DFT results

Formula & Case & Method & Remark & Initial-state O 1s core-level binding energy shift relative to the O average in the defect-free film [eV] & Initial-state O 1s core-level shift (CLS) from the same atom's binding energy in the pristine structure [eV] \\
\hline
low-density amorphous InGaZnO$_4$ (4.75 g/cm³) & O atom (bonded to 1 In, 1 Ga and 2 Zn; 3.98 Å from the defect) at interstitial H (charge -1; as a hydroxyl; nearest metals Ga at 2.4 Å, Zn at 2.6 Å, In at 2.6 Å, Ga at 3.0 Å and Ga at 3.1 Å) & r2SCAN & not checked against measurements; a learned potential made the glass; metals trap two of the electrons, and in HSE06 such forms are almost never as stable as charge +1; includes a lasting rearrangement of the glass; without the cell's charged background, about 0.2 eV higher per unit of positive charge; with the core hole its sign may differ & 0.36 & -0.33 \\